HSE06 run on interstitial Ti inside the layer in free-standing monolayer 2H-WSe2 (remark: the same atoms are lower as another defect; such sites, shapes and spins missed their lab check) finished: net spin moment (charge -1) = 1 μB, distance from the Ti atom to its nearest neighbour, Se (charge -1) = 2.45 Å, Bader charge of the Ti atom (charge -1) = 1.38 e, net spin moment (charge -2) = 0.0 μB, distance from the Ti atom to its nearest neighbour, Se (charge -2) = 2.46 Å, Bader charge of the Ti atom (charge -2) = 1.41 e